DFT results

formula & symmetry & system & theory & result \\
\hline
NbW2MoS8 & Imm2 & uniaxial strain ∥ [001]: -4.5% & PBE+D3(BJ) & d_max from W to its first coordination shell 2.415 Å; mean transverse normal strain 0.862 % \\
W3Mo & P2/m & -0.8% biaxial strain parallel to (100) & PBE & d_max from W to its first coordination shell 2.778 Å; out-of-plane strain ε⊥ for the (100) orientation 0.695 % \\
HfTa2W2C5 & Imm2 & uniaxial strain ∥ [010]: +2.4% & r2SCAN & d_max from W to its first coordination shell 2.284 Å; mean transverse normal strain -0.425 % \\
W3Mo5N8 & C2/m & uniaxial strain ∥ [001]: +2% & r2SCAN & d_max from W to its first coordination shell 2.214 Å; mean transverse normal strain -0.467 % \\
NbWMo5 & Fmm2 & uniaxial strain ∥ [001]: +0.8% & PBEsol & d_max from W to its first coordination shell 2.727 Å; mean transverse normal strain -0.252 % \\
W2GeSi3 & Amm2 & -1.5% biaxial strain parallel to (100) & PBEsol & d_max from W to its first coordination shell 2.648 Å; out-of-plane strain ε⊥ for the (100) orientation 0.535 % \\
TiTaWSi6 & P2 & uniaxial strain ∥ [001]: +3% & r2SCAN & d_max from W to its first coordination shell 2.831 Å; mean transverse normal strain -0.386 % \\
Al2WMo & C2/m & -1% biaxial strain parallel to (001) & r2SCAN & d_max from W to its first coordination shell 3.288 Å; out-of-plane strain ε⊥ for the (001) orientation 0.600 % \\
W3N8 & Cmmm & -1% biaxial strain parallel to (100) & PBE & d_max from W to its first coordination shell 2.252 Å; out-of-plane strain ε⊥ for the (100) orientation 0.539 % \\
VWC2 & Pmm2 & -1.5% biaxial strain in the (001) plane & r2SCAN & d_max from W to its first coordination shell 2.163 Å; out-of-plane strain ε⊥ for the (001) orientation 1.018 % \\
Ta3WMo2 & Amm2 & uniaxial strain ∥ [010]: -1.5% & r2SCAN & d_max from W to its first coordination shell 2.822 Å; mean transverse normal strain 0.513 % \\
WReSe4 & P21/m & under 2 GPa pressure & PBE+D3(BJ) & d_max from W to its first coordination shell 2.784 Å; volumetric change -3.600 % \\
WMoSSe3 & Pmn21 & -0.5% biaxial strain parallel to (010) & PBE+D3(BJ) & d_max from W to its first coordination shell 2.528 Å; out-of-plane strain ε⊥ for the (010) orientation 0.195 % \\
WMoGeSi3 & Amm2 & uniaxial strain ∥ [001]: -0.75% & PBE & d_max from W to its first coordination shell 2.701 Å; mean transverse normal strain 0.132 % \\
Nb2WMo & P2/m & -1.2% biaxial strain parallel to (100) & LDA & d_max from W to its first coordination shell 2.792 Å; out-of-plane strain ε⊥ for the (100) orientation 1.636 % \\
Sr2ZnWO6 & P21/c & -0.75% biaxial strain in the (001) plane & PBE & d_max from W to its first coordination shell 1.938 Å; out-of-plane strain ε⊥ for the (001) orientation 0.895 % \\
TaWAs2 & Pmm2 & -3.6% biaxial strain parallel to (100) & r2SCAN & d_max from W to its first coordination shell 2.544 Å; out-of-plane strain ε⊥ for the (100) orientation 3.707 % \\
HfWO5 & Pmn21 & under 16 GPa pressure & r2SCAN & d_max from W to its first coordination shell 2.048 Å; volumetric change -7.370 % \\
WCr3O12 & Pm & -1.5% biaxial strain parallel to (001) & rVV10 & d_max from W to its first coordination shell 1.898 Å; out-of-plane strain ε⊥ for the (001) orientation 2.749 % \\
W3Mo2 & Fmmm & -1% biaxial strain parallel to (001) & PBEsol & d_max from W to its first coordination shell 2.742 Å; out-of-plane strain ε⊥ for the (001) orientation 0.844 % \\
W4S5Se3 & Cm & +2% biaxial strain parallel to (100) & PBE+D3(BJ) & d_max from W to its first coordination shell 2.551 Å; out-of-plane strain ε⊥ for the (100) orientation -0.681 % \\
Zn3WN4 & Pmn21 & -3.6% biaxial strain in the (100) plane & PBEsol & d_max from W to its first coordination shell 1.883 Å; out-of-plane strain ε⊥ for the (100) orientation 3.667 % \\
W4SeS7 & Cm & -0.8% biaxial strain parallel to (100) & PBE+D3(BJ) & d_max from W to its first coordination shell 2.527 Å; out-of-plane strain ε⊥ for the (100) orientation 0.273 % \\
W3MoSe8 & Imm2 & +1.6% biaxial strain in the (010) plane & PBE+D3(BJ) & d_max from W to its first coordination shell 2.546 Å; out-of-plane strain ε⊥ for the (010) orientation -0.608 % \\